Calculated properties

We ran rev-vdW-DF2 on adsorbed Mo(CO)₆ on Mo(110) with preadsorbed O at 9.1 atoms/nm² (1.75 nm² cell) and found that its net QTAIM charge on the adsorbate is -2.52 e, its work-function difference between the surface with and without the adsorbate is 0.08 eV and its maximum harmonic vibrational wavenumber of the adsorbate is 2065 cm⁻¹.